Os diffusion via vacancies in ruthenium aluminide (Pm-3m) (substitutional on the Ru site, paired with V_Ru) was studied in optB86b-vdW on r²SCAN geometries (remark: the same calculation in r2SCAN missed its lab check), where its activation energy of diffusion at a fixed vacancy concentration equals 2.47 eV.

Within optB86b-vdW on r²SCAN geometries, Ti migration by the vacancy mechanism in WC (P-6m2) (on W's site, paired with a vacancy of W) (remark: the same calculation in r2SCAN missed its lab check; may not be converged with the cell's size) is found to have an activation energy of diffusion at a fixed vacancy concentration of 3.42 eV.

Within PBEsol on r²SCAN geometries, Hf migration by the vacancy mechanism in NiSi (Pnma) (on Ni's site, paired with a vacancy of Ni, axes b < a < c) (remark: the same calculation in r2SCAN missed its lab check; an upper bound) is found to have an activation energy of diffusion at a fixed vacancy concentration of 1.42 eV.

Within RPBE on r²SCAN geometries, Sn diffusion via vacancies in iridium dioxide (P42/mnm) (substitutional on the Ir site, paired with V_Ir) (remark: the same calculation in r2SCAN missed its lab check; a structure wasn't relaxed in its final electronic state) is found to have an activation energy of diffusion at a fixed vacancy concentration of 4.08 eV.

Pd diffusion via vacancies in molybdenum phosphide (P-6m2) (substitutional on the Mo site, paired with V_Mo) was studied in r²SCAN (remark: this method missed its lab check; a structure wasn't relaxed in its final electronic state; an upper bound), where its activation energy of diffusion at a fixed vacancy concentration equals 3.65 eV.

Within PBEsol on r²SCAN geometries, Co migration by the vacancy mechanism in TiSi2 (Cmcm) (on Ti's site, paired with a vacancy of Ti, axes a < c < b) (remark: the same calculation in r2SCAN missed its lab check; an upper bound; a lower path may be missing) is found to have an activation energy of diffusion at a fixed vacancy concentration of 4.02 eV.

Ru diffusion via vacancies in titanium trialuminide (I4/mmm) (Ru substituting for Al together with an Al vacancy as the initial state, whose lowest-energy solute-vacancy complex places Ru on an Ti site) was studied in optB86b-vdW on r²SCAN geometries (remark: the same calculation in r2SCAN missed its lab check; an upper bound), where its activation energy of diffusion at a fixed vacancy concentration equals 0.65 eV.

Sb diffusion via vacancies in AlSc (Pm-3m) (substitutional on the Sc site, paired with V_Sc) was studied in PBEsol on r²SCAN geometries (remark: the same calculation in r2SCAN missed its lab check; the whole cell distorts, so it may depend on the cell's size; may not be converged with the cell's size; an upper bound), where its activation energy of diffusion at a fixed vacancy concentration equals 0.64 eV.

Within RPBE on r²SCAN geometries, Y diffusion via vacancies in ruthenium monosilicide (Pm-3m) (substitutional on the Ru site, paired with V_Ru) (remark: the same calculation in r2SCAN missed its lab check; may not be converged with the cell's size; an upper bound) is found to have an activation energy of diffusion at a fixed vacancy concentration of 2.47 eV.

Within optB86b-vdW on r²SCAN geometries, In diffusion via vacancies in niobium mononitride (P-6m2) (substitutional on the N site, paired with V_N) (remark: the same calculation in r2SCAN missed its lab check) is found to have an activation energy of diffusion at a fixed vacancy concentration of 2.44 eV.

Within RPBE on r²SCAN geometries, Li diffusion via vacancies in titanium silicocarbide (P63/mmc) (substitutional on the Si site, paired with V_Si) (remark: the same calculation in r2SCAN missed its lab check) is found to have an activation energy of diffusion at a fixed vacancy concentration of 0.86 eV.

Mo migration by the vacancy mechanism in Ni2Al3 (P-3m1) (on Al's site, paired with a vacancy of Al) was studied in r²SCAN (remark: this method missed its lab check), where its activation energy of diffusion at a fixed vacancy concentration equals 0.74 eV.

In diffusion via vacancies in purple gold (Fm-3m) (substitutional on the Al site, paired with V_Al) was studied in optB86b-vdW on r²SCAN geometries (remark: the same calculation in r2SCAN missed its lab check), where its activation energy of diffusion at a fixed vacancy concentration equals 0.72 eV.

Na diffusion via vacancies in niobium diboride (P6/mmm) (substitutional on the Nb site, paired with V_Nb) was studied in PBEsol on r²SCAN geometries (remark: the same calculation in r2SCAN missed its lab check), where its activation energy of diffusion at a fixed vacancy concentration equals 6.58 eV.

Within RPBE on r²SCAN geometries, Pt migration by the vacancy mechanism in MoC (P-6m2) (on Mo's site, paired with a vacancy of Mo) (remark: the same calculation in r2SCAN missed its lab check) is found to have an activation energy of diffusion at a fixed vacancy concentration of 2.52 eV.

Within RPBE on r²SCAN geometries, Au diffusion via vacancies in hafnium monocarbide (Fm-3m) (substitutional on the C site, paired with V_C) (remark: the same calculation in r2SCAN missed its lab check) is found to have an activation energy of diffusion at a fixed vacancy concentration of 3.51 eV.